Q: What does PBE+U give for Ba6Y2Co4O15 in C2?
A: The maximum site-projected spin moment is 2.970 μ_B.